Simulation summary

Ba2MgCd3Ge4 [C222], (001) plane strained biaxially by -1%; PBEsol; volume: 24 Å³/atom
HfZr2Se3S3 [P1]; r2SCAN+D3(BJ); volume: 24 Å³/atom
CuCdZnO3 [P-3m1]; PBEsol; volume: 11 Å³/atom
NbAl [Cmcm]; r2SCAN; volume: 17 Å³/atom